DFT results

La2MnZnN [P4/mmm, tetragonal] | r²SCAN | bulk modulus 80 GPa
Ir2NbGa [I4/mmm] | r²SCAN | bulk modulus 266 GPa
Hf2Zr2Pd [C2/m] | r²SCAN | bulk modulus 117 GPa
ZnMnSnS4 [Imma, orthorhombic] | r²SCAN | bulk modulus 74 GPa